Q: What does GGA-PBEsol give for GaAl3As4 [P-43m] (-1.5% biaxial strain in the (111) plane)?
A: The strain-induced change in total energy is 5.343 meV atom⁻¹ and the average in-plane stress (tensile positive) is -2.498 GPa.

Task: estimate the MACE-MPA-0+D3(BJ) (machine-learned potential) result for GaScO3 [Pm-3m].
Answer: longitudinal sound velocity vl (polycrystalline) 7.631 km/s, transverse elastic wave velocity in the polycrystal 3.766 km/s and Debye temperature ΘD from the average sound velocity 572.4 K

Task: estimate the HSE06@PBE result for SnGeSe2 [Pmc21].
Answer: calculated direct gap Eg,dir 1.445 eV

Q: What does r²SCAN+D3(BJ) give for WNbSe3Te [P3m1] (+2% uniaxial strain along [1-100])?
A: The V/N is 23 A^3/atom.